compound; space group; system; functional; remark; result
hafnium dioxide; Pca21; Y–Zr complex (YHf–ZrHf); HSE06; -; "total spin moment for q = +1 2 Bohr magnetons; total spin moment for q = 0 1 Bohr magnetons; total spin moment for q = -1 0 Bohr magnetons"
4H-carborundum; -; C–O complex (CSi–OC); HSE06; -; "total spin moment for q = +2 0 Bohr magnetons; total spin moment for q = +1 1 Bohr magnetons; total spin moment for q = 0 0 Bohr magnetons"
alpha-Al2O3; R-3c; C on Al's site next to Ca on Al's site; HSE06; "C_Al–Ca_Al(-6) can rearrange into a lower defect; C_Al–Ca_Al(-6) has rearranged away from the named sites; the host may rearrange around C_Al–Ca_Al(-6); C_Al–Ca_Al(-6) may not be converged"; total spin moment for q = -6 0 Bohr magnetons
alpha-quartz SiO2; P3221; B on Si's site next to Hf on Si's site; HSE06; -; "total spin moment for q = 0 1 Bohr magnetons; total spin moment for q = -1 0 Bohr magnetons"
wurtzite gallium(III) nitride; -; F–H complex (F(i)–H(i)); HSE06; "F_i–H_i(+2) can rearrange into a lower defect; F_i–H_i can rearrange into a lower defect"; total spin moment for q = +2 0 Bohr magnetons
ordered Hf0.5Zr0.5O2; Pc; Al–Sr complex (AlZr–SrHf), ordered mixed crystal; HSE06; -; total spin moment for q = -3 0 Bohr magnetons